Task: estimate the PET-OMAD-S (machine-learned potential) result for BeZn2Cu3 (P-3m1).
Answer: bulk modulus 131 GPa

Measurements on unstrained CdS (sphalerite, F-43m) find a band gap of 2.42 eV (298 K).
Q: What does HSE06@PBE give for zinc-blende CdS (F-43m) (+0.75% biaxial strain in the (110) plane)?
A: The theoretical band gap is 2.0 eV.

Task: estimate the DFT-PBEsol result for alpha-MoB2 (P6/mmm).
Answer: elastic constant C33 430.5 GPa, elastic constant C44 153.6 GPa, highest zone-centre vibration of the computed cell 870.4 cm⁻¹, Poisson's ratio (Hill average) 0.271, longitudinal speed of sound in a polycrystal 8.562 km/s and transverse speed of sound in a polycrystal 4.798 km/s

Task: estimate the DFT-PBEsol result for ZrMo (Pm-3m) (fixed TiMo cell).
Answer: mean distance to the nearest neighbour 2.708 Å and mean distance from the Zr site to its 8 nearest neighbours 2.708 Å